harmonic transition-state theory on r2SCAN+rVV10//rev-vdW-DF2 predicts that SiH4(ads) → SiH3(ads) + H(ads) on the Mo(321) surface (remark: the same calculation in rev-vdW-DF2 missed its lab check on barriers; the path may rise further; it probably has a faster way to split; only an estimate, as no saddle converged; a reactant or product has no intact minimum) has a log10 of the reverse rate constant in s⁻¹ at 300 °C, per site at unit coverages of 2.8.
harmonic transition-state theory on rev-vdW-DF2 gives scission of surface-bound Ru(C2H5)Cl(CO)3 into surface-bound RuCl(CO)3 and C2H5 on Ru(0001) (remark: this method missed its lab check on barriers; only an estimate, as no saddle converged) a log10 of the reverse rate constant in s⁻¹ at 300 °C, per site at unit coverages of -4.7.
harmonic transition-state theory on r2SCAN+rVV10//rev-vdW-DF2 predicts that the reaction MoH2Cp2* + H* → MoHCp2* + H2* on Si-terminated hexagonal MoSi2(10-11) (remark: the same calculation in rev-vdW-DF2 missed its lab check on barriers; the surface itself rearranges) has a log10 of the reverse rate constant in s⁻¹ at 300 °C, per site at unit coverages of -0.7.